Q: What does rev-vdW-DF2 give for SiH3SiH2(ads) on Cl-precovered Ru(0001) with an Cl areal density of 5.9 × 10^14 cm⁻² (supercell area of 1.02 nm²) (remark: this method missed its lab check on clean surfaces; an adsorbate has partly split; an adsorbed state may be short-lived)?
A: The change in adsorbate binding energy from the clean surface (positive = weakened, negative = strengthened) is 1.78 eV.

Q: What does optB88-vdW//rev-vdW-DF2 give for Mo(CH2CHCHCH2)3 adsorbed on Mo(110) precovered with 9.1 O per nm² (1.75 nm² cell) (remark: the same calculation in rev-vdW-DF2 missed its lab check on clean surfaces; an adsorbed state may be short-lived)?
A: The change in adsorbate binding energy from the clean surface (positive = weakened, negative = strengthened) is 3.85 eV.

Q: What does RPBE//rev-vdW-DF2 give for RhCp(CO)2 adsorbed on Rh(211) precovered with 7.9 O per nm² (supercell area of 1.78 nm²) (remark: the same calculation in rev-vdW-DF2 missed its lab check on clean surfaces; the layer rearranges into a higher form than its reference, and a lower one may exist; an adsorbate's ring lies on the surface, and has nearly left its metal; a bond is so stretched that an adsorbate may be little more than its pieces; it may split as it lands)?
A: The change in adsorbate binding energy from the clean surface (positive = weakened, negative = strengthened) is 3.01 eV.

Task: estimate the optB88-vdW//rev-vdW-DF2 result for SiH3Cl on the Ni/Si-terminated (111) surface of NiSi at an initial CH2CHCH2 coverage of 1.7 nm⁻² (supercell area of 1.16 nm²) (remark: the same calculation in rev-vdW-DF2 missed its lab check on clean surfaces; it binds differently on the clean surface).
Answer: change in adsorbate binding energy from the clean surface (positive = weakened, negative = strengthened) -0.03 eV